Simulation summary

With ωB97M-V//r2SCAN+rVV10, we obtain for N2 adsorbed on a bare GaAs(110) slab (molecularly adsorbed at 0.74 per nm²) (remark: the same calculation in r2SCAN+rVV10 missed its lab check) an E_ads (negative for stable adsorption) of -0.20 eV. Calculations on the aqueous cleavage of the Sn-O bond of Sn(OH)3-OIn(OH)2(H2O) (a cluster model of an oxide of In, Ga, Zn or Sn, such as IGZO or ITO) by HF (plus 3 explicit H2O, etchant conc. 1 M, route beginning with attachment of the incoming group to the metal) with ωB97M-V/SMD//B3LYP-D4 (remark: this method missed its lab check; includes the metal's uptake of water; the metal may hold too few waters; forms with a further bridge, which can be much lower, were left out) yield a relative Gibbs energy of the pre-reactive complex (25 °C, separated reactants as zero) of -98.3 kJ mol⁻¹, a Gibbs free energy of the first transition state (Sn-F bond formation) relative to the separated reactants at 25 °C of -70.6 kJ mol⁻¹, a ΔG‡(TS2) with respect to the separated reactants for Sn–O bond scission at 25 °C of -81.8 kJ mol⁻¹ and a ΔG(separated reactants → product complex) at 25 °C of -97.0 kJ mol⁻¹. Calculations on interstitial oxygen (O_i) diffusion in Ti2AlN (space group P6_3/mmc) with PBEsol on rescaled r2SCAN geometries (remark: not checked against measurements) yield a migration energy for three-dimensional diffusion excluding zero-point energy of 5.25 eV and an E_m for 3D diffusion (incl. r2SCAN ZPE) of 5.25 eV. With r2SCAN+rVV10, we obtain for a shorted metal-ferroelectric-metal structure of Pca2_1 ZrO2(111) with Ru(0001) as top and bottom electrodes (6 cation planes thick, hcp Ru strained to fit the film, abrupt single-domain model, polarization counted from cubic fluorite, polarized from bottom to top, with one O vacancy just under cation plane 2 from the bottom (by its place in the cubic fluorite), on a site that is threefold in the bulk, one per 46 Å², neutral cell, planes counted from the interface that the polarization points away from) (remark: not checked against measurements; the defect may be spread over several sites) a polar cation–anion offset (out of plane, cation plane no. 1) of -0.16 Å, a polar cation–anion offset (out of plane, cation plane no. 2) of 0.14 Å, a polar cation–anion offset (out of plane, cation plane no. 3) of 0.16 Å, a polar cation–anion offset (out of plane, cation plane no. 4) of 0.18 Å, a polar cation–anion offset (out of plane, cation plane no. 5) of 0.18 Å and a polar cation–anion offset (out of plane, cation plane no. 6) of 0.23 Å. Calculations on an O atom (bonded to 1 In and 2 Ga; 3.46 Å from the defect) at an O vacancy holding one H (charge -1; as H on metal; the missing O was bonded to 2 Ga and 1 Zn; nearest metals Ga at 1.3 Å, Ga at 1.7 Å, Zn at 2.1 Å, Ga at 3.0 Å and Ga at 3.5 Å) in amorphous In-Ga-Zn oxide (In:Ga:Zn = 1:4:1) with DFT-r2SCAN (remark: not checked against measurements; a learned potential made the glass; metals trap two of the electrons, and in HSE06 such forms are almost never as stable as charge +1; without the cell's charged background, about 0.2 eV higher per unit of positive charge; with the core hole its sign may differ) yield a ΔE_B(O 1s, initial state) with respect to the pristine-film O average of 0.01 eV and an initial-state O 1s core-level binding energy shift relative to the same atom in the defect-free structure of -0.30 eV. Calculations on the C vacancy at the C core of the sessile vacancy-type Frank partial in carborundum (space group P6_3mc) (4H polytype, b = 1/4[0001], u = ⟨11-20⟩, stacking-fault plane (0001), lowest-energy core model found, linear defect density 1 per 12.3 Å) with DFT-r2SCAN (remark: this method missed its lab check in Si; may include the metastable core's own relaxation) yield a binding energy to the dislocation (positive = attractive) at a Fermi level 0.57 eV above the VBM of 3.46 eV and a binding energy to the dislocation (positive = attractive) at a Fermi level 1.74 eV above the VBM of 4.68 eV. Calculations on a freestanding nanowire (growth direction [111], diameter 0.57 nm) of OsAl (space group Pm-3m) (longitudinal transport at 300 K, one 10-atom Al5Os5 unit per period) with RPBE on rescaled r2SCAN geometries (remark: not checked against measurements; partly reconstructed from the ideal cut; functionals differ widely on its moments) yield a conductance in the ballistic limit of 2.21 G₀, a ballistic conductance per unit cross-sectional area of 0.645 ×10¹⁵ S/m², a ballistic G/A as a fraction of the bulk value of 0.476, a fraction of bulk conductivity at the same constant scattering time of 0.206 and a percentage of ballistic conductance carried by majority-spin electrons of 51 %. Calculations on the gas-phase ligand exchange ZrF4 + BCl3 → ZrClF3 + BCl2F with PBE0-D3(BJ)//ωB97X-D3(BJ) (remark: not checked against measurements) yield a molar reaction enthalpy Δ_rH at T = 298 K of -36.6 kJ mol⁻¹. Calculations on La on Zr's site in ZrSiO4 (space group I41/amd) (charge 0, spin 1/2, about C1 symmetry, nucleus: Si with 4 O at 1.59 to 1.65 Å, 1.65 Å from the atom with the most spin) with DFT-HSE06 (remark: the defect's images may have set the spin's place; the isotropic part lacks core polarization) yield a ²⁹Si principal hyperfine coupling constant (smallest in magnitude) of 23.0 MHz, a median-magnitude eigenvalue of A(²⁹Si) of 25.4 MHz and a silicon-29 hyperfine interaction along the principal axis of strongest coupling of 26.2 MHz. With DFT-r2SCAN, we obtain for an O atom (bonded to 1 In and 2 Zn; 3.38 Å from the defect) at an O vacancy holding one H (charge -1; as H on metal; the missing O was bonded to 1 In and 3 Zn; nearest metals Zn at 1.7 Å, In at 1.8 Å, Zn at 2.2 Å, Zn at 2.5 Å and Zn at 3.5 Å) in amorphous multicomponent oxide with In, Ga and Zn cations in a mole ratio of 1:1:2 (remark: such values missed their lab check; a learned potential made the glass; it may ionize in a larger cell; metals trap two of the electrons, and in HSE06 such forms are almost never as stable as charge +1) a ¹⁷O C_Q of 4.65 MHz and an electric field gradient asymmetry parameter of 0.54. Calculations on vacancy-assisted magnesium migration in zirconium(III) nitride (space group Fm-3m) (substituting for Zr, as a complex with a vacant Zr site) with PBEsol on r2SCAN geometries (remark: not checked against measurements) yield a solute–vacancy binding enthalpy at 0 K (positive when the pair is bound) of 0.05 eV. With ωB97X-D3(BJ), we obtain for the transition state (TS) of the gas-phase silylation Mo(N(CH3)2)4 + Si2H6 → Mo(N(CH3)2)3(SiH3) + SiH3N(CH3)2 (on the singlet surface) a length of the breaking Mo–N bond of 2.24 Å, a Mo–N Mayer BO (bond being broken) of 0.32, a Si···Si distance (breaking bond) of 2.43 Å, a breaking-bond Si-Si bond order (Mayer) of 0.74, a forming Mo–Si bond length of 2.91 Å and a Mayer's bond order for the nascent molybdenum-silicon bond of 0.36. With DFT-PBEsol, we obtain for the band of the symmetric Ge-H stretch of GeH3 bonded to Ge (one mode per cell) at the reacting site after the step GeH4(g) → GeH3* + H* (at the two atoms of one dimer (bare Ge and bare Ge)) on (2×1) reconstruction of clean Ge(001) (2.6 nm² surface cell) (remark: not checked against measurements; the product may have lower forms; rough, from few k-points) an IR intensity per cell summed over both in-plane directions of 66 km/mol. Calculations on zinc at the nitrogen position in niobium subnitride (space group P-31m) (lowest-energy inequivalent site, rich limits bounded by the elemental phases or spontaneous vacancy formation, competing compounds not considered) with RPBE on r2SCAN geometries (remark: not checked against measurements) yield a dissolution energy of Zn from bulk Zn (Nb-rich) of 3.32 eV and a dissolution energy of Zn from bulk Zn (N-rich) of 5.76 eV. Calculations on the surface reaction SiCl4* → SiCl3* + Cl* on CoSi (100), Co/Si-terminated, carrying 1.9 Cp per nm² beforehand (supercell area of 1.56 nm²) with harmonic transition-state theory on r2SCAN+rVV10//rev-vdW-DF2 (remark: the same calculation in rev-vdW-DF2 missed its lab check on clean surfaces' barriers; any barrier to entering the layer is left out; DFT didn't follow the whole path; the slab's lower magnetic state isn't used; may be too fast, as any rise to the separated fragments isn't counted) yield a common logarithm of the reaction probability per surface collision from the gas phase at 300 °C, layer blocking not included of -0.7. Calculations on the aqueous cleavage of the Si-Si bond of Si(OSiH3)2(SiH3)-SiH3 (a cluster model of silicon under its native oxide) by F⁻ (explicit solvation by 3 further H2O, 1 mol dm⁻³ etchant, by an associative mechanism) with ωB97M-V/C-PCM//B3LYP-D4 (remark: this method missed its lab check) yield a Gibbs energy ΔG of transition state 3 (silicon–oxygen bond formation) at 25 °C with respect to the reactants at infinite separation of 49.3 kJ mol⁻¹ and a free-energy change for forming the third intermediate (cleaved bond, new group at the reaction centre) from the separated reactants at 25 °C of 46.5 kJ mol⁻¹. Calculations on a recoiling N atom in Si2N2O (sinoite structure, axes c < b < a, bonded to 3 Si, 200-atom cell at 0 K, kicked along [-0.82 0.89 1], 38° from pointing at a bonded neighbour, on a line that passes 1.0 Å from the O atom 2.5 Å ahead) with r2SCAN molecular dynamics (remark: not checked against measurements) yield a total formation energy of the relaxed defects left by a recoil of 20.6 eV of 10.49 eV. With HSE06 on r2SCAN geometries, we obtain for heavily doped Si (Fd-3m) with V substituting for 1.56% of the host atoms (7.7×10²⁰ cm⁻³) (neutral dopants in a periodic supercell, undoped r2SCAN lattice parameters, without SOC) (remark: not checked against measurements; its carriers are neither clearly free nor bound; the valence band edge is ill-defined) a ⟨E⟩ − E_VBM of the lowest majority-spin V d conduction-band level of 1.43 eV, a bottom edge of the lowest V d level (majority spin) in the CB relative to the VBM of 1.43 eV, a top of the lowest majority-spin V d level in the conduction band above the valence band edge of 1.43 eV, a filling fraction of the lowest majority-spin V d level resonant with the conduction band of 0.0 % and a vanadium share of the lowest majority-spin V d band in the conduction band of 56 %. Calculations on the F-43m GaAs host with yttrium incorporated at 1.56% of the gallium lattice positions (3.4×10²⁰ cm⁻³) (neutral dopants in a periodic supercell, undoped r2SCAN lattice parameters, without SOC) with LAK on r2SCAN geometries (remark: not checked against measurements) yield a L-valley offset from the conduction band edge in the undoped material of 0.271 eV and a change in L-valley energy upon doping, measured from the conduction band edge of 0.000 eV. With r2SCAN+rVV10, we obtain for the band of the O-H stretch of hydrogen-bonded OH bonded to Ge (mixed with the O-H stretch of hydrogen-bonded OH bonded to Si; the lower in wavenumber of 2 such; one mode per cell) at the reacting site before the step Ge-O-H* + HfCl4 → Ge-O-HfCl3* + HCl (earlier: GeCl4 binds at O-H and loses Cl as HCl, then H2O replaces the grafted group's Cl with OH, releasing HCl (three times)) on α-cristobalite SiO2(101) with a single-silanol density of 4.9 nm⁻² (1.6 nm² surface cell) (remark: such values missed their lab check in r2SCAN+rVV10; rough for a hydrogen-bonded group) an anharmonic wavenumber ν̃_anh (Morse approximation) of 3119 1/cm. Calculations on iridium at the silicon position in cobalt disilicide (space group Fm-3m) with DFT-r2SCAN (remark: not checked against measurements) yield a solution energy of Ir relative to bulk Ir and bulk Si of 0.74 eV. Calculations on a Co atom (in C12H10Co2O6; bonded to 5 C and Co, and to O of the surface) of reacted dicobalt hexacarbonyl tert-butylacetylene (rearranged) on clean (-111) face of HfO2 in the monoclinic phase (adsorption density 0.76 nm⁻²) with r2SCAN ΔSCF on r2SCAN+rVV10 geometries (remark: not checked against measurements; other products may be lower; less sure for a transition metal in a compound) yield an initial-state part of the Co 2p3/2 shift (relative to Co bonded to 5 C and Co in gaseous CCTBA) of 0.73 eV. With r2SCAN+rVV10//rev-vdW-DF2, we obtain for Mo(CO)6* on N(CH3)2-precovered Si-terminated t-MoSi2(112) (3.6 N(CH3)2 per nm²) (supercell area of 1.65 nm²) (remark: the same calculation in rev-vdW-DF2 missed its lab check on clean surfaces; an adsorbed state may be short-lived; it binds differently on the clean surface) a shift in adsorption energy vs. the clean surface (positive if weaker) of 0.15 eV. With DFT-HSE06, we obtain for O-vacancy defect near the interface of an amorphous La2O3 film on amorphous SiO2 (layer: amorphous SiO2, distance from interface 1: 3.3 Å, bonded atoms: 2 Si) (remark: one site in one model) a total spin magnetization in charge state 0 of 0.00 μ_B and a d(Si–Si), shortest across the vacancy in the 0 charge state of 2.55 Å.